Simulation summary

Crystal & Space group & System & Functional & Result \\
\hline
Al₂BAs₃ & I4̄m2, tetragonal & cell parameters taken from Al₂BP₃ & HSE06@PBE & calculated Eg^dir 1.470 eV \\
2H-SiC & - & -1.5% isotropic strain within the (0001) plane & PET-MAD-S 1.6 (machine-learned potential) & E_strain 8.235 meV/atom; average in-plane stress (tensile positive) -8.712 GPa \\